PBEsol ΔSCF on r2SCAN+rVV10 geometries run on bare alpha-Al2O3 (0001), surface Al atom (bonded to 3 O, and to C of the adsorbate; 0.5 Å above the adsorbate-free surface's top heavy atom) beside reacted AlMe2(OiPr) (split into C4H10AlO (on Al and O) and CH3 (on Al)), 0.73 nm⁻² coverage (remark: its lab check passed, but had no case like this; other products may be lower) finished: core-level Al 2p3/2 binding-energy shift (relative to the substrate's own line) = -0.49 eV